First-principles data

According to rev-vdW-DF2, SbSiTe3 (R-3) has an E_f of -0.10 eV atom⁻¹. At the DD-RSH-CAM with spin-orbit coupling level, MgSb2Se4 (C2/m) shows a calculated VBM–CBM gap of 1.56 eV. At the the study of doping limits (r²SCAN+rVV10, against HSE06's band edges) level, InSbTe3 (R3m) shows an n-type doping limit (E_CBM − EF) of -0.14 eV and a p-type doping limit relative to the valence band maximum of -0.28 eV. At the GGA-PBEsol level, ordered Zr0.5Ti0.5N (R-3m) shows a net magnetic moment μ of 0.00 μB/atom. According to r²SCAN, the (110) surface of Y3GaC (Pm-3m) has a WF of 2.30 eV. According to r²SCAN, Mn2Pd7Au3 (Fmmm) has an E_f of -0.29 eV atom⁻¹. According to HSE, ZrSiO4 (I41/amd) has a calculated smallest direct gap of 6.77 eV, a density of 4.66 g cm⁻³ and an energy above the convex hull of competing phases of -20 meV per atom. Experimentally, it has a density of 4670 kg/m³ (zircon). At the r²SCAN level, YPd5Te (P4/mmm) shows a density of 9.69 g cm⁻³, an energy above the convex hull of competing phases of 14 meV per atom, a crystal binding energy relative to isolated atoms of 4.48 eV atom⁻¹ and a DOS at the Fermi level of 0.39 per eV per atom. At the r²SCAN+rVV10 level, AgCd2AlS4 (I-42m) shows an E_f of -0.85 eV atom⁻¹. At the r²SCAN level, the Ca3Ga3N5 (1 0 -1) surface (P-1) shows a VBM depth below vacuum of 3.50 eV. At the r²SCAN with the RPA's correction level, neutral v(C) in Mo5C2 (C2/c) shows an energy to create a vacancy of the most electronegative constituent (RPA-corrected) of 1.41 eV. At the RPBE level, the AgSbTe (1 0 0) surface (C2/m) (remark: relaxed again to a volume 9% larger than its try's) shows a RPBE adsorption energy of H of 0.51 eV. According to r²SCAN+rVV10, Ba3Y4O9 (R-3) has a shear modulus of 52 GPa and a Young's modulus of elasticity of 135 GPa. According to r²SCAN, Pr3Pt3Sb4 (I-43d) has a V/N of 24.9 A^3/atom. At the r²SCAN level, the HgZn7In8P8S8 (-4 1 2) surface (P1) shows an E_surf of 0.57 J m⁻². At the r²SCAN level, V2Mn3Ga (Cmmm) shows a calculated VBM–CBM gap of 0.00 eV.